DFT results

NdNi₂Si₂ (I4/mmm), (103) surface by learned potential, on a structure that it relaxed and DFT didn't => E_ads(H) (MLIP relaxation and energy) -0.47 eV, E_ads(N) (MLIP relaxation and energy) -1.06 eV, ΔE_ads(H*) − ΔE_ads(N*) (MLFF energies, MLFF-optimised structures) 0.59 eV
LuAgPb (P-62m), (11-21) surface by PET-MAD, on a structure that it relaxed and DFT didn't => E_ads(H) (MLIP relaxation and energy) -0.93 eV, OH adsorption energy from relaxation with a machine-learned potential -2.57 eV, MLP-predicted E_ad of H minus that of OH on the MLP-relaxed structure 1.64 eV
LaRhCuSn₂ (P4/nmm), (101) surface by PET-MAD, on a structure that it relaxed and DFT didn't => E_ads(H) (MLIP relaxation and energy) -0.30 eV
VFeAs2 (Pmn21), (011) surface by PET-MAD, on a structure that it relaxed and DFT didn't => E_ads(H) (MLIP relaxation and energy) -0.66 eV, E_ads(S) (MLIP relaxation and energy) -2.03 eV, ΔE_ads(H*) − ΔE_ads(S*) (MLFF energies, MLFF-optimised structures) 1.37 eV
YCuSn (P63mc), (10-12) surface by learned potential, on a structure that it relaxed and DFT didn't => E_ads(H) (MLIP relaxation and energy) -1.00 eV, E_ads(C) (MLIP relaxation and energy) 2.19 eV, CH₃ adsorption energy from relaxation with a machine-learned potential -0.22 eV
MgCuAs (P4/nmm), (001) surface by learned potential, on a structure that it relaxed and DFT didn't => E_ads(H) (MLIP relaxation and energy) 0.88 eV, CH₃ adsorption energy from relaxation with a machine-learned potential 1.20 eV, MLP-predicted E_ad of H minus that of CH₃ on the MLP-relaxed structure -0.32 eV
Tb₂RuGe₂ (C2/m), (20-1) surface by learned potential, on a structure that it relaxed and DFT didn't => E_ads(H) (MLIP relaxation and energy) -0.49 eV, CH₃ adsorption energy from relaxation with a machine-learned potential 0.31 eV, MLP-predicted E_ad of H minus that of CH₃ on the MLP-relaxed structure -0.80 eV
Hf₂NbN₃ (P-3m1), (01-12) surface by PET-MAD, on a structure that it relaxed and DFT didn't => E_ads(H) (MLIP relaxation and energy) -0.24 eV